First-principles data

We ran DFT-r2SCAN on HfZrCo (Fmmm) and found that its Weiss temperature θ_W is -46 K and its velocity of the slowest spin waves is 50 km s⁻¹.